Calculated properties

Q: What does r2SCAN+rVV10 give for C8H4ClN2OTl (space group P21/c)?
A: The field gradient Vzz (Cl) is 34.6 ×10²¹ V/m², the field gradient's asymmetry (Cl) is 0.09, the quadrupole coupling size (Cl) is 68.4 MHz and the highest NQR line (Cl) is 34.2 MHz.

Task: estimate the r2SCAN result for Li2O4PbRb2 (space group C2/m).
Answer: field gradient Vzz (Rb) -5.60 ×10²¹ V/m², field gradient's asymmetry (Rb) 0.13, quadrupole coupling size (Rb) 18.1 MHz, highest NQR line (Rb) 9.07 MHz, field gradient Vzz (Li) -0.145 ×10²¹ V/m² and field gradient's asymmetry (Li) 0.45

Q: What does r2SCAN give for CaZnGa2Al (space group I-4m2)?
A: The field gradient Vzz (Ca) is 0.95 ×10²¹ V/m², the field gradient's asymmetry (Ca) is 0.00, the quadrupole coupling size (Ca) is 0.935 MHz, the highest NQR line (Ca) is 0.200 MHz, the field gradient Vzz (Zn) is -2.61 ×10²¹ V/m² and the field gradient's asymmetry (Zn) is 0.00.

Task: estimate the r2SCAN result for Ni3Cu3Al2 (space group Pmmm).
Answer: field gradient Vzz (Al) 0.36 ×10²¹ V/m², field gradient's asymmetry (Al) 0.34, quadrupole coupling size (Al) 1.29 MHz and highest NQR line (Al) 0.380 MHz

Task: estimate the r2SCAN result for CuFeCrS4 (space group P4122).
Answer: field gradient Vzz (Cu) -0.59 ×10²¹ V/m², field gradient's asymmetry (Cu) 0.99, quadrupole coupling size (Cu) 3.13 MHz, highest NQR line (Cu) 1.81 MHz, field gradient Vzz (Fe) -11.7 ×10²¹ V/m² and field gradient's asymmetry (Fe) 0.49

Task: estimate the r2SCAN result for MnIr3 (space group C2/m).
Answer: field gradient Vzz (Mn) 1.65 ×10²¹ V/m², field gradient's asymmetry (Mn) 0.42, quadrupole coupling size (Mn) 13.2 MHz and highest NQR line (Mn) 3.82 MHz

Q: What does r2SCAN give for Fe8HfZr3 (space group R3m)?
A: The field gradient Vzz (Hf) is 0.39 ×10²¹ V/m², the field gradient's asymmetry (Hf) is 0.00, the quadrupole coupling size (Hf) is 31.6 MHz and the highest NQR line (Hf) is 6.77 MHz.

Q: What does r2SCAN give for Au4InMg2Y (space group R-3m)?
A: The field gradient Vzz (In) is 2.38 ×10²¹ V/m², the field gradient's asymmetry (In) is 0.00, the quadrupole coupling size (In) is 44.4 MHz and the highest NQR line (In) is 7.40 MHz.